DFT results

PBEsol predicts that SiGe (space group R-3m) has a volume of 21.5 Å³ per atom.
PBEsol predicts that AlGaScInSe6 (space group R3) has an energy of formation of -0.82 eV per atom.
PBE predicts that Fe2Pt3Ni3 intermetallic (space group P-4m2) has a volume of 13.1 Å³ per atom.
LAK predicts that Sn2BiTaO6 (tin bismuth tantalum oxide) (space group I4/m) has a mean electron mass of 0.39 electron masses.